NiAs-type NbS, Te_S defect, 1 in 18 by rev-vdW-DF2 → near-Fermi-level density of states (DOS, window half-width ≈ 0.4 eV) 0.636 states/eV per atom
IrO2 [Pa-3], Br substituting for O, 1 in 16 by r2SCAN → near-Fermi-level density of states (DOS, window half-width ≈ 0.4 eV) 0.626 states/eV per atom
tetragonal NaLiFe2P2 [P4mm, no. 99], Se_P defect (site 2 of 2), 1 in 8 by r2SCAN (remark: doubtful) → near-Fermi-level density of states (DOS, window half-width ≈ 0.4 eV) 0.428 states/eV per atom
monoclinic Zr5TiN6 [C2/m, no. 12], Hf_Zr defect (site 1 of 3), 1 in 15 by HSE06 → near-Fermi-level density of states (DOS, window half-width ≈ 0.4 eV) 0.323 states/eV per atom
BaMnRhP2 [I-4m2] by HSE06 → near-Fermi-level density of states (DOS, window half-width ≈ 0.4 eV) 0.370 states/eV per atom
orthorhombic TiIrSi [Pnma, no. 62], neutral Ir_Si defect, 24-atom cell by PBEsol → near-Fermi-level density of states (DOS, window half-width ≈ 0.4 eV) 0.638 states/eV per atom
monoclinic Ti3CuGa3 [C2/m, no. 12] by MS1 → near-Fermi-level density of states (DOS, window half-width ≈ 0.4 eV) 0.679 states/eV per atom
monoclinic FeCo4Ni8 [C2/m, no. 12] by BEEF-vdW → near-Fermi-level density of states (DOS, window half-width ≈ 0.4 eV) 1.101 states/eV per atom, spin polarization P close to the Fermi level -67.82 %, largest local spin magnetic moment μ_spin 2.654 μB
tetragonal Ca2IrCuN [P4/mmm, no. 123] by PBEsol → near-Fermi-level density of states (DOS, window half-width ≈ 0.4 eV) 0.362 states/eV per atom
tetragonal La2Ag3Zn4In [P-4m2, no. 115] by PBEsol → near-Fermi-level density of states (DOS, window half-width ≈ 0.4 eV) 0.686 states/eV per atom
monoclinic MgCdTe2 [C2/m, no. 12] by HSE06 (remark: doubtful: the average over energy may be far from the value at the Fermi level itself, and can even change the other way) → near-Fermi-level density of states (DOS, window half-width ≈ 0.4 eV) 0.181 states/eV per atom
tetragonal ScPd5Si [P4/mmm, no. 123], neutral V_Sc defect, 28-atom cell by r2SCAN → near-Fermi-level density of states (DOS, window half-width ≈ 0.4 eV) 0.351 states/eV per atom
monoclinic Sc5GeSe3S2 [Cm, no. 8] by HSE12s → near-Fermi-level density of states (DOS, window half-width ≈ 0.4 eV) 0.188 states/eV per atom, mixing energy relative to Sc5GeSe5 and Sc5GeS5 in the C2/m structure 6.884 meV/atom
SrCu2O3 [Cmmm], Br substituting for O (6-fold site), 1 in 18 by r2SCAN → near-Fermi-level density of states (DOS, window half-width ≈ 0.4 eV) 0.317 states/eV per atom
Ti3Co2Al3 [P-62m] by PBEsol → near-Fermi-level density of states (DOS, window half-width ≈ 0.4 eV) 0.628 states/eV per atom
monoclinic La6CuSe5 [C2/m, no. 12] by HSEsol → near-Fermi-level density of states (DOS, window half-width ≈ 0.4 eV) 0.474 states/eV per atom
triclinic Y6Si2SbTe3 [P-1, no. 2] by optB88-vdW → near-Fermi-level density of states (DOS, window half-width ≈ 0.4 eV) 0.257 states/eV per atom
Sc4ZrCu5 [P4/mmm] by PBEsol → near-Fermi-level density of states (DOS, window half-width ≈ 0.4 eV) 0.911 states/eV per atom
hexagonal Mg2IrAl3 [P63/mmc, no. 194] by LAK → near-Fermi-level density of states (DOS, window half-width ≈ 0.4 eV) 0.370 states/eV per atom
TaSi3C4 [Amm2], neutral Si vacancy (site 1 of 2), 32-atom cell by SOGGA → near-Fermi-level density of states (DOS, window half-width ≈ 0.4 eV) 0.106 states/eV per atom
tetragonal Mo4Rh2AlNi [P4/mmm, no. 123] by r2SCAN → near-Fermi-level density of states (DOS, window half-width ≈ 0.4 eV) 0.710 states/eV per atom, mixing energy relative to Mo2RhAl and Mo2RhNi in the P4/mmm structure -8.386 meV/atom
B2 IrAl [Pm-3m], Pb substituting for Ir, 1 in 16 by MS0 → near-Fermi-level density of states (DOS, window half-width ≈ 0.4 eV) 0.342 states/eV per atom
A15 Mo3Ge by LAK → near-Fermi-level density of states (DOS, window half-width ≈ 0.4 eV) 0.469 states/eV per atom
trigonal MnFeGe [P31m, no. 157], Pb_Ge defect (next to 6 Fe and 3 Mn), 1 in 9 by BEEF-vdW → near-Fermi-level density of states (DOS, window half-width ≈ 0.4 eV) 0.703 states/eV per atom, spin polarization P close to the Fermi level -41.82 %, largest local spin magnetic moment μ_spin 3.125 μB
hexagonal VWPt6 [P-6m2, no. 187], neutral H_i defect, 24-atom cell by PBEsol → near-Fermi-level density of states (DOS, window half-width ≈ 0.4 eV) 0.792 states/eV per atom
orthorhombic Mg14YSn [Amm2, no. 38], neutral C_i defect, 32-atom cell by LDA → near-Fermi-level density of states (DOS, window half-width ≈ 0.4 eV) 0.379 states/eV per atom
rhombohedral Sc4RuCu2Ga [R-3m, no. 166], Ge_Ga defect, 1 in 4 by PBEsol → near-Fermi-level density of states (DOS, window half-width ≈ 0.4 eV) 0.611 states/eV per atom
monoclinic Zr4TiC5 [C2/m, no. 12], Sc_Zr defect (site 1 of 2), 1 in 12 by HSE06 → near-Fermi-level density of states (DOS, window half-width ≈ 0.4 eV) 0.135 states/eV per atom
In4Ga3AlSe8 [P-42m], neutral Al-on-In antisite, 32-atom cell by r2SCAN → near-Fermi-level density of states (DOS, window half-width ≈ 0.4 eV) 0.112 states/eV per atom
tetragonal Mn2FePt3Ni6 [P4/mmm, no. 123], Co_Ni defect (next to 4 Mn, 4 Ni and 4 Pt), 1 in 24 by SOGGA → near-Fermi-level density of states (DOS, window half-width ≈ 0.4 eV) 0.967 states/eV per atom, spin polarization P close to the Fermi level -6.40 %, total magnetic moment per cell 58.93 μB, largest local spin magnetic moment μ_spin 3.361 μB
cubic Hf4Ru7Si6 [Im-3m, no. 229], neutral V_Ru defect (6-fold site), 34-atom cell by vdW-DF2 → near-Fermi-level density of states (DOS, window half-width ≈ 0.4 eV) 0.735 states/eV per atom
Sc8Rh4Co2NiPd [P2/m] by BEEF-vdW → near-Fermi-level density of states (DOS, window half-width ≈ 0.4 eV) 0.605 states/eV per atom